Calculated properties

| formula | symmetry | case | functional | average nearest-neighbor distance ⟨dNN⟩ [angstrom] | height difference between the highest and lowest nuclei in the film [angstrom] | shortest interatomic distance [angstrom] |
|---|---|---|---|---|---|---|
| SnGaMg₄(101) | #123 | t_film = 7.6 Å | DFT-r2SCAN | 2.771 | 5.402 | 2.697 |
| Y₂Sc₂CSn₂(001) | #139 | t_film = 15.5 Å | DFT-r2SCAN | 2.571 | 12.72 | 2.267 |